An O atom (bonded to 2 In, 1 Ga and 1 Zn; 3.41 Å from the defect) at an O vacancy holding one H (charge -1; as H on metal; the missing O was bonded to 1 Ga and 3 Zn; nearest metals Zn at 2.0 Å, Ga at 2.0 Å, In at 2.1 Å, Zn at 2.8 Å and Ga at 2.9 Å) in amorphous InGaZnO4 (cooled at 3 K/ps) was studied in r²SCAN (remark: such values missed their lab check; a learned potential made the glass; metals trap two of the electrons, and in HSE06 such forms are almost never as stable as charge +1), where its quadrupole coupling C_Q of ¹⁷O equals 2.04 MHz and its field-gradient asymmetry η equals 0.46.